Formula	Space group	System	Functional	Remark	Result
SnBr2	Pnma, #62	-	vdW-DF-C09	-	direction-averaged hole mass m_h (harmonic mean) 0.574 m₀
KScZr2O6	Amm2, #38	-	r2SCAN	-	direction-averaged hole mass m_h (harmonic mean) 1.804 m₀
orthorhombic MgSiN2	Pna21	+2% biaxial strain in the (010) plane	PBE+D3	-	direction-averaged hole mass m_h (harmonic mean) 1.443 m₀
ordered Si0.5Ge2.5N4	Pm, #6	ε_biax = -1.5% in the (001) plane	r2SCAN	doubtful	direction-averaged hole mass m_h (harmonic mean) 3.705 m₀
CaBrCl	P2/m	+2.4% biaxial strain in the (001) plane, other dimensions held	PBE	-	direction-averaged hole mass m_h (harmonic mean) 2.221 m₀
thortveitite-type Mg2As2O7	C2/m	-	PBE	doubtful	direction-averaged hole mass m_h (harmonic mean) 1.349 m₀
AuBr	P42/ncm, #138	ε_biax = -2.4% in the (001) plane	r2SCAN+D3(BJ)	-	direction-averaged hole mass m_h (harmonic mean) 0.534 m₀; E(ε) − E(0) 3.584 meV atom⁻¹; average in-plane stress (tensile positive) -0.923 GPa
Pb2ZrHfO6	Fm-3m, #225	-	PBE	doubtful	direction-averaged hole mass m_h (harmonic mean) 1.651 m₀